Calculated properties

Compound	System	Method	Remark	Result
methylated a-SiO2 representing SiOCH, with surface densities of 2.8 nm⁻² for Si-CH3 and 1.4 nm⁻² for OH	reaction O-H* + BuCHCH2 → O-(BuCHCH2·H)* (BuCHCH2 = 1-hexene), supercell area of 1.45 nm²	rev-vdW-DF2//r²SCAN+rVV10	not checked against measurements; one patch of a glass that a learned potential made; the slab may have a lower form	E(adsorbed products) − E(separated reactants) -1.04 eV
gaseous AlH(nPr)	name: hydrido(propyl)aluminium	ωB97X-D3(BJ)	-	Hirshfeld charge on Al 0.32 e; Hirshfeld partial charge on the terminal hydrogen bound to the central aluminum -0.17 e; Hirshfeld charge on the propyl ligand -0.16 e; Al Hirshfeld spin population 0.79; Hirshfeld ρ_s of the terminal H at the central Al 0.08; Hirshfeld spin population on the propyl ligand 0.13
wz-GaN:Zn,Nb with 4.17% Zn and 2.08% Nb as percentages of all cation sites	zero external stress, random alloy modelled by one Ga45Zn2NbN48 SQS, no domain walls	LDA	not checked against measurements	piezoelectric coefficient e33 0.85 C m⁻²; piezoelectric coefficient e31 -0.46 C m⁻²; piezoelectric coefficient e15 -0.31 C m⁻²; thin-film piezoelectric stress constant e31,f (clamped) -0.69 C m⁻²
amorphous-phase InGaZnO4	O atom (bonded to 1 In, 2 Ga and 1 Zn; 2.70 Å from the defect) at interstitial H (charge -1; as H on metal; nearest metals Ga at 1.6 Å, In at 2.5 Å, In at 2.8 Å, In at 3.1 Å and Ga at 3.2 Å)	HSE06 on r²SCAN geometries	such values missed their lab check; a learned potential made the glass; usually not the lowest form at this charge; the sign means little, as η is near 1	oxygen-17 quadrupolar coupling C_Q -1.95 MHz